## α-cristobalite SiO2(101) with a single-silanol density of 4.9 nm⁻², band of the O-H stretch of hydrogen-bonded OH bonded to Si (the higher in wavenumber of 2 such; one mode per cell) at the reacting site after the step O-H* + Hf(OMe)4 → O-Hf(OMe)3* + MeOH, 1.6 nm² surface cell
PBEsol results
remark: such values missed their lab check in r2SCAN+rVV10; the product may have lower forms
band position (harmonic approximation): 3209 cm⁻¹

## the reaction Al(CH3)2* + MoO2Cl2* → Al(CH3)2Cl* + MoO2Cl* on Mo(321)
r2SCAN+rVV10//rev-vdW-DF2 results
remark: the same calculation in rev-vdW-DF2 missed its lab check; the barrier may be too low, as DFT didn't follow the whole path; a much lower path may exist
ΔE‡ from the separately adsorbed reactants: 2.17 eV

## atomic Cl adsorbed on fluorinated α-Al2O3(1-102), with 8.2 terminal F and 8.2 bridging F per nm², surface concentration 0.82E14 cm-2
rev-vdW-DF2//r2SCAN+rVV10 results
remark: not checked against measurements; the surface is metastable, as it has a lower form; a bond of the surface opens
adsorption energy (negative if bound): -0.83 eV
adsorption energy referenced to half a gas-phase Cl2 molecule: 0.58 eV

## aqueous cleavage of the Ge-O bond of Ge(GeH3)3-OGeH3 (a cluster model of germanium's native oxide) by water, neat H₂O, direct path not via an adduct, 3 added explicit H₂O
LC-ωPBE-D3(BJ)/SMD//B3LYP-D4 results
remark: this method missed its lab check
free energy of activation ΔG_act (25 °C, max. rise from reactants or any prior minimum): 99.7 kJ/mol
log10 of the reaction rate per bond in 1/s from the Eyring equation for pure water at 25 °C: -4.7

## bare (-111)-oriented monoclinic HfO2 surface, one impact of a neutral 5 eV F atom, incident along the normal, on a line that passes 0.80 Å from O 1.2 Å below the top and 1.59 Å from Hf 1.2 Å below the top, slab at 0 K
r2SCAN molecular dynamics results
remark: one trajectory, not a mean
depth of the lowest point of the F trajectory below the topmost target atom (negative above it): 0.39 angstrom
minimum projectile–Hf distance along the trajectory: 1.69 angstrom
minimum projectile–O distance along the trajectory: 1.58 angstrom

## 4H-SiC (P63mc), O on C's site next to a vacancy of Si, 4H polytype, charge -1, spin 1/2, on the hexagonal site of C and the quasi-cubic site of Si, about C1 symmetry, nucleus: Si with 4 C at 1.84 to 1.90 Å, 1.84 Å from the atom with the most spin
HSE06 results
remark: the isotropic part lacks core polarization
isotropic HFCC of ²⁹Si: 30.3 MHz
axial spin-dipolar term b of the ²⁹Si A-tensor (A∥ = a_iso + 2b): -1.33 MHz

## amorphous TiO2 with 4.1 OH per nm², reaction O-H* + MoO2Cl2 → O-MoO2Cl* + HCl at a full inhibitor layer of butanethiol (bound by BuSH + OH* → C4H9S* + H2O; 2.7 per nm²), less one molecule per cell,, 1.46 nm² cell, gas at 10 Pa
transition-state theory on HSE06-D3(BJ)//r2SCAN+rVV10 results
remark: not checked against measurements; one patch of a glass that a learned potential made; with estimated vibrations
log10 of the rate constant from the adsorbed state in s⁻¹ at 400 °C: 5.3

## CH3C(O)CHC(O)O on Cu(111)
rev-vdW-DF2 results
shortest O-Cu distance (adsorbate O, surface Cu): 1.97 angstrom
shortest C-Cu distance (adsorbate C, surface Cu): 2.18 angstrom
max. C-C bond length (adsorbate): 1.50 angstrom
longest C-O bond length in the adsorbate: 1.30 angstrom

## a-SiCN:H (39 at.% H, Si36N22C28H54), reaction Si-N + NH3 → Si-NH2 + H-N of one molecule with one Si-N bond, one scissile bond of 1.79 Å chosen for a low-energy product, 4 N around the attacked Si, 3 Si around the leaving N at 112° and 127° to the scissile bond
r2SCAN+rVV10 results
remark: not checked against measurements; the glass is a bond-switching model
energy of the pre-reaction complex relative to the gas-phase molecule and the bare glass: -0.43 eV

## a-Ga-Zn-O (cation ratio Ga:Zn = 1:5), Ga atom (bonded to 4 O; 3.62 Å from the defect) at interstitial H (charge +1; as a hydroxyl; nearest metals Zn at 2.4 Å, Zn at 2.4 Å, Zn at 2.6 Å, Zn at 2.8 Å and Zn at 2.8 Å)
r2SCAN results
remark: not checked against measurements; a learned potential made the glass; includes a lasting rearrangement of the glass; without the cell's charged background, about 0.2 eV higher per unit of positive charge; with the core hole its sign may differ
ΔE_B(Ga 1s, initial state) with respect to the pristine-film Ga average: -0.35 eV
Ga 1s BE shift (initial state only, same atom, defective minus pristine): -0.03 eV

## the gas-phase dissociation BCl2(OSiH3) → BCl(OSiH3) + Cl
CCSD(T)//ωB97X-D3(BJ) results
remark: not checked against measurements
bond dissociation energy at 0 K: 5.10 eV

## reaction NiCp2* + H* → Ni(Cp)* + CpH* on Ni/Si-terminated NiSi(111)
r2SCAN+rVV10//rev-vdW-DF2 results
remark: this method puts whole depositions too far uphill
ΔE of reaction with adsorbates at infinite separation: -2.48 eV

## amorphous 5:1:6 indium-gallium-zinc oxide, O atom (neighbours Zn at 1.92 Å (which has 4 O), In at 2.15 Å (5 O), In at 2.25 Å (6 O), In at 2.33 Å (6 O)), pristine, quenched model 4, 1 eV broadening, energies calibrated against the measured ZnO peak
r2SCAN with half a core hole results
remark: such values missed their lab check; a learned potential made the glass
X-ray absorption onset E_onset at the O K edge (0.25 Mb criterion): 531.52 eV
O K-edge XAS centroid (528–548 eV): 538.35 eV
position of the 1st of 3 absorption peaks at the O K edge: 533.5 eV
O K-edge absorption peak energy (2nd of 3 peaks): 539.1 eV
energy of the 3rd of 3 peaks in the O K-edge XAS spectrum: 544.5 eV

## amorphous InGaZnO4 of low density (4.75 g/cm³), In atom (with a share of the trapped electrons; neighbours O at 2.09, 2.13, 2.22 and 2.23 Å; nearest metal In at 2.72 Å; 3.64 Å from the defect) at interstitial H (charge -1; as a hydroxyl; nearest metals Ga at 2.4 Å, Zn at 2.6 Å, In at 2.8 Å, Zn at 3.3 Å and Zn at 3.4 Å)
r2SCAN results
remark: a learned potential made the glass; metals trap two of the electrons, and in HSE06 such forms are almost never as stable as charge +1; includes a lasting rearrangement of the glass
excess s-electron population in the atomic sphere over that of the same atom in the absence of the defect: 0.08

## gaseous Zr(OtBu), name: (tert-butoxo)zirconium
ωB97M-V//ωB97X-D3(BJ) results
remark: not checked against measurements
VIE: 5.92 eV
ionization energy (adiabatic): 5.86 eV
vertical EA: 0.18 eV
electron affinity (adiabatic): 0.34 eV
VDE (anion): 0.47 eV

## gas-phase ion-pair formation e⁻ + BHMe2 → BHMe⁺ + CH3⁻ + e⁻
B2GP-PLYP-D3(BJ)//ωB97X-D3(BJ) results
remark: not checked against measurements
thermochemical reaction threshold ΔE(0 K): 11.35 eV

## bare Ti(0001), etch step ClF3(g) → Cl (on 3 Ti) + 3 F (each on 3 Ti) (ClF3 breaking its Cl-F bond), 1.19 nm² cell
RPBE//r2SCAN+rVV10 results
remark: not checked against measurements; its electronic state is in doubt; r2SCAN+rVV10's magnetism here may be an artefact
energy of reaction, separated reactants to product: -16.04 eV

## zinc-blende GaAs (F-43m), Be on Ga's site, charge -1
HSE06 results
direction-independent on-site spring constant k of beryllium: 7.2 eV/Å²

## pair of neutral Sc and Co atoms in vacuum, lowest potential curve found, separated-atom asymptote set to zero
scalar-relativistic r2SCAN results
remark: not checked against measurements; r2SCAN's free Co atom has a configuration that isn't the lowest in CCSD(T)
interaction energy ΔE_int at 1.4 Å: 1.302 eV
interaction energy ΔE_int at 1.5 Å: -1.220 eV
interaction energy ΔE_int at 1.6 Å: -2.419 eV

## complexation reaction [WO2(OH)2(H2O)2] + H2O2 ⇌ [WO(O2)(OH)2(H2O)2] + H2O in aqueous medium, ligand, in any protonation state: peroxide
PBE0-D3(BJ)/SMD//B3LYP-D4 with no outer waters results
remark: not checked against measurements, and ωB97M-V/SMD's mean absolute error on binding constants is 8.1 log units
log_10 K (25 °C): 2.0

## amorphous La2O3 on amorphous HfO2, O atom (bonded to 1 Hf at 1.96 Å and 2 La at 2.42 to 2.44 Å; 1.5 Å into the amorphous La2O3 from the interface) in a stack
HSE06 results
remark: one small model of the interface
O IAO charge (ground state): -0.73 e

## gas-phase dissociative electron attachment e⁻ + 2-C4F8 → CF3CFCF⁻ + CF3, parent molecule: (E)-octafluoro-2-butene
ωB97M-V//ωB97X-D3(BJ) results
remark: not checked against measurements
thermochemical reaction threshold ΔE(0 K): 1.65 eV

## an isolated pair of neutral Ag and Pt atoms, lowest electronic state found, classical scattering by the repulsive part of the potential, by centre-of-mass energy
scalar-relativistic LDA results
remark: not checked against measurements
diffusion cross-section Q⁽¹⁾ at E = 100 eV: 5.35 Å²
diffusion cross-section Q⁽¹⁾ at E = 300 eV: 3.54 Å²
diffusion cross-section Q⁽¹⁾ at E = 1000 eV: 2.07 Å²
diffusion cross-section Q⁽¹⁾ at E = 3000 eV: 1.18 Å²

## gaseous GeCp(OH), name: (cyclopentadienyl)(hydroxo)germanium
CCSD(T)//ωB97X-D3(BJ) results
remark: not checked against measurements
VIE: 8.84 eV
first adiabatic ionization energy (cation relaxes to a rearranged structure): 8.33 eV
adiabatic electron affinity (rearranged anion): 0.33 eV
vertical detachment energy of the rearranged negative ion: 0.89 eV